{"formula": "CrMn₆P₄", "sg": "P-6m2", "xc": "r²SCAN", "interband imaginary permittivity ε″ at 3 eV": 14, "interband imaginary permittivity ε″ at 5 eV": 8.9}
{"formula": "zinc monoantimonide", "sg": "P2₁/c", "xc": "r²SCAN+rVV10", "me* (9° from [100]) [m0]": 0.079, "effective mass of electrons along the crystallographic b axis [m0]": 0.097, "electron effective mass at 9° from the normal to the ab plane [m0]": 0.18, "experimental value": "ZnSb (Pbca): electron mass 0.15 m_e (300 K)"}
{"formula": "Br₂CdI₂Pb", "sg": "C2/m", "xc": "r²SCAN+rVV10", "in-plane electron effective mass [m0]": 0.53, "electron DOS mass mde [m0]": 0.82, "300 K effective density of conduction-band states NC [cm^-3]": 1.9e+19, "energy separation between the two lowest conduction bands [eV]": 0.24, "effective hole mass [m0]": 1.1, "effective hole mass in the layer plane [m0]": 0.90}
{"formula": "CmAlH₆", "sg": "R-3m", "xc": "r²SCAN", "total moment μ_tot [μB per formula unit]": 0.00}
{"formula": "MgNi₂", "sg": "Fd-3m", "xc": "r²SCAN", "d(log moment)/d(log volume)": 2.45, "inverse volume compressibility [GPa]": 138}
{"formula": "KMnS₃Sc", "sg": "Cmcm", "xc": "r²SCAN", "occupation n_3p per K atom": 6.0, "occupied K 3p band center relative to the valence band maximum [eV]": -13.56, "occupation n_3d per Mn atom": 5.4, "occupied Mn 3d band center relative to the valence band maximum [eV]": -2.41, "occupation n_3d per Sc atom": 1.6, "occupation n_3p per S atom": 5.0}
{"formula": "BCo₂Ta", "sg": "P2₁/c", "xc": "r²SCAN", "Fermi-level DOS including spin-orbit effects [per eV per atom]": 0.34, "cohesive energy including spin-orbit coupling [eV/atom]": 6.18}
{"formula": "GaGePt₂Y", "sg": "P4/nmm", "xc": "r²SCAN", "width of the photon-energy range with hyperbolic dispersion [eV]": 0.00, "avg. Im ε_inter for λ from 800 to 2500 nm": 35}
{"formula": "Pd₃V", "sg": "Pm-3m", "xc": "r²SCAN", "average QTAIM charge of V [e]": 1.26, "average QTAIM charge of Pd [e]": -0.42}
{"formula": "Al₂GeLa₂", "sg": "Cmcm", "xc": "r²SCAN", "ΔEf [eV/atom]": -0.73}
{"formula": "Sc4RuCu3", "sg": "P4/mmm", "xc": "r²SCAN", "avg. Im ε_inter for λ from 800 to 2500 nm": 18}
{"formula": "BaPd3AsP", "sg": "Cmcm", "xc": "r²SCAN", "modulus of the arsenic nuclear quadrupole coupling e²Qq/h [MHz]": 132, "highest zero-field quadrupole resonance frequency of the As nuclei [MHz]": 69.2, "EFG tensor eigenvalue Vzz for P [×10²¹ V/m²]": -4.23, "phosphorus electric field gradient (EFG) asymmetry parameter": 0.70}